Simulation summary

wurtzite GaN [P63mc], Mn on Ga's site next to interstitial H, charge 0, spin 5/2, about C3v symmetry, nucleus: Mn with 1 H at 1.90 Å and 4 N at 2.00 to 2.46 Å, part of the defect and with the most spin
functional: DD-PBE0 on HSE06 geometries
remark: not checked against measurements
⁵⁵Mn NQCC (eQV_zz/h): 123 MHz